{"formula": "InGaZnO4 (amorphous, low density, 5.24 g/cm³)", "case": "Zn atom (bonded to 4 O at 1.91 to 2.04 Å), defect-free, quenched sample 5", "xc": "DFT-r2SCAN", "remark": "such values missed their lab check; a learned potential made the glass", "C_Q(⁶⁷Zn) [MHz]": 25.0, "quadrupolar asymmetry parameter η_Q": 0.49}